First-principles data

With r2SCAN, we obtain for WTiZnBa₃O₉ in P6₃mc (T = 600 K) a lattice thermal conductivity within one 100 nm grain (a) of 1.4 W/(m K), a lattice thermal conductivity within one 100 nm grain (b) of 1.4 W/(m K) and a lattice thermal conductivity within one 100 nm grain (c) of 1.5 W/(m K). Calculations on BiSrLi in Pnma with r2SCAN+rVV10 yield a rms displacement at 298 K (Li, a) of 0.174 Å, a rms displacement at 298 K (Li, b) of 0.130 Å, a rms displacement at 298 K (Li, c) of 0.133 Å, a rms displacement at 298 K (Sr, a) of 0.104 Å, a rms displacement at 298 K (Sr, b) of 0.109 Å and a rms displacement at 298 K (Sr, c) of 0.118 Å. Calculations on CdCu₂GeSeS₃ in Cm with r2SCAN with spin–orbit coupling (remark: The undoped crystal's own electrons and holes change the coefficient by 10 μV/K or more up to 10¹⁸ per cm³ at 600 K and up to 10¹⁹ at 900 K, and the second set's often at heavier doping and lower temperature too. Those values, of which some even have their sign reversed, hang on the gap, and on giving electrons and holes the same relaxation time. r2SCAN usually makes a gap too narrow. HSE06 gives these bands a gap of 1.40 eV) yield a undoped conductivity over relaxation time (best conducting, 600 K) of 0.018 ×10¹⁸ per Ω m s, a undoped conductivity over relaxation time (best conducting, 900 K) of 0.23 ×10¹⁸ per Ω m s, a undoped conductivity over relaxation time (second, 600 K) of 0.016 ×10¹⁸ per Ω m s, a undoped conductivity over relaxation time (second, 900 K) of 0.20 ×10¹⁸ per Ω m s, a undoped conductivity over relaxation time (third, 600 K) of 0.015 ×10¹⁸ per Ω m s and a undoped conductivity over relaxation time (third, 900 K) of 0.20 ×10¹⁸ per Ω m s. Calculations on ordered Cu₃Ta₀.₅Nb₀.₅Se₄ in F4̄3m (T = 600 K) with r2SCAN yield a frequency below which heat is carried in 100 nm grains (50%) of 37 cm-1 and a frequency below which heat is carried in 100 nm grains (90%) of 68 cm-1. Calculations on Hf2Ni2InBi in I-42d (at 600 K) with r2SCAN yield a lattice thermal conductivity within one 100 nm grain (a) of 4.4 W/(m K), a lattice thermal conductivity within one 100 nm grain (b) of 4.4 W/(m K) and a lattice thermal conductivity within one 100 nm grain (c) of 3.9 W/(m K). With HSE06, we obtain for layered LiCoO2 in R-3m an electronic permittivity of 4.91, a refractive index of 2.22, a birefringence of 0.502, a reflectance below the gap of 0.143 and an electronic polarisability of 4.30 Å³ per formula unit. Calculations on NbO2 in P21/c with r2SCAN with spin–orbit coupling (remark: The undoped crystal's own electrons and holes change the coefficient by 10 μV/K or more up to 10¹⁸ per cm³ at 300 K, up to 10²⁰ at 600 K and up to 10²¹ at 900 K, and the second set's often at heavier doping and lower temperature too. Those values, of which some even have their sign reversed, hang on the gap, and on giving electrons and holes the same relaxation time. r2SCAN usually makes a gap too narrow. HSE06 gives these bands a gap of 0.99 eV) yield a undoped conductivity over relaxation time (third, 300 K) of 0.0028 ×10¹⁸ per Ω m s, a undoped conductivity over relaxation time (third, 600 K) of 0.23 ×10¹⁸ per Ω m s and a undoped conductivity over relaxation time (third, 900 K) of 1.1 ×10¹⁸ per Ω m s. With r2SCAN, we obtain for RuCaO₄ in I4₁/amd a rms displacement along one axis at 0 K (Ca) of 0.051 Å, a rms displacement along one axis at 0 K (Ru) of 0.038 Å and a rms displacement along one axis at 0 K (O) of 0.070 Å. Calculations on stannite Cu2CdSiTe4 in I-42m with r2SCAN+rVV10 yield a rms displacement along one axis at 0 K (Cu) of 0.053 Å, a rms displacement along one axis at 0 K (Cd) of 0.047 Å, a rms displacement along one axis at 0 K (Si) of 0.050 Å and a rms displacement along one axis at 0 K (Te) of 0.040 Å. Calculations on Si₂BP in I4̄2d (T = 600 K) with r2SCAN yield a lattice thermal conductivity within one 100 nm grain (a) of 29 W/(m K), a lattice thermal conductivity within one 100 nm grain (b) of 29 W/(m K) and a lattice thermal conductivity within one 100 nm grain (c) of 26 W/(m K). Calculations on holes in YP3O9 in Cc with HSE06 with spin–orbit coupling (remark: The holes are so heavy that they may hop rather than move in bands, which the calculation assumes) yield a Seebeck coefficient at 900 K (doping 1e+18 per cm³) of 806 μV/K, a Seebeck coefficient at 900 K (doping 1e+19 per cm³) of 608 μV/K, a Seebeck coefficient at 900 K (doping 1e+20 per cm³) of 409 μV/K and a Seebeck coefficient at 900 K (doping 1e+21 per cm³) of 208 μV/K. With HSE06, we obtain for Ta3O6N in Cm an electronic permittivity of 4.79, a refractive index of 2.19, a birefringence of 0.013, a reflectance below the gap of 0.139 and an electronic polarisability of 18.3 Å³ per formula unit.